DFT results

Calculations on Mn4FeGe3 (space group #162) with r2SCAN yield a CIELAB a* − b* of -2.2.

With HSE06 with spin-orbit coupling where it matters, over all directions, we obtain for 2H-molybdenum ditelluride a m_e* of 0.53 m_e.

With r²SCAN+rVV10, we obtain for AgCuInGaTe4 (space group #82) an average volume per atom of 30.0 Å3/atom.

With r²SCAN+rVV10, we obtain for Cu2ZrTe3 (space group C2/m) a light transmittance τ_v of a layer of thickness 10 nm under daylight illumination of 33 %, a localized surface plasmon resonance quality factor −ε_1/ε_2 at 633 nm of 0.00, a reflectance at 633 nm of 40 %, a 633 nm reflectivity contrast between light polarizations of 3 points, an avg. imaginary dielectric constant from band-to-band transitions (800–2500 nm) of 5.9 and a mean absorption cross section per unit volume of a small sphere in water at wavelengths from 700 to 1350 nm of 2.69 μm² per μm³.

With r²SCAN+rVV10, we obtain for Cd5Te4S (space group #160) a max. principal κ_L (300 K, BTE, r2SCAN) of 3.23 W/(m K).

Calculations on a (001)-oriented Cu2CdZn3Ga2S8 surface (space group #1) with r2SCAN yield an E_surf of 0.48 J m-2.

With HSE06 with independent particles, we obtain for ilmenite-type LN (space group #148) (wavelength: 589) an α_HSE06(589 nm) of 0 per μm, an electronic contribution to the relative permittivity from HSE06 bands at the independent-particle level of 4.12 and an Abbe number from the HSE06 band structure of 35.0. Experimentally, LiNbO3 (R3c) has an electronic permittivity of 4.5 (single crystal, at 1060 nm, square of refractive index at 1.06 um).

Calculations on GeSiS3 (space group #12) with r²SCAN+rVV10 yield a calculated band gap of 1.80 eV.

Calculations on TiZnAl2 (space group #123) with isotropic Eliashberg theory in r²SCAN yield a T_c from the isotropic Eliashberg equations using r2SCAN with any SOC correction applied of 0.0 K.

Calculations on Rb3Y(BO3)2 (space group Pnnm) with HSE06 yield a calculated band gap of 4.85 eV.

Calculations on Hf2O(AsO4)2 (space group C2/m) with r2SCAN yield a compression modulus of 82 GPa.

Calculations on ZnInAlO4 (space group #63) with first-order quasi-harmonic phonons in HSE06 (with r²SCAN's k-mesh correction) yield a degree of cancellation of the positive part of the thermal expansion by negative-γ phonon modes at 300 K with the HSE06 hybrid functional of 3 %.